## LiAsF6 in R-3, No. 148
HSE06@PBE results
calculated minimum vertical band gap: 7.441 eV

## InAl3N4 in P3m1, +2% biaxial strain in the (0001) plane
HSE06@PBE results
calculated minimum vertical band gap: 2.443 eV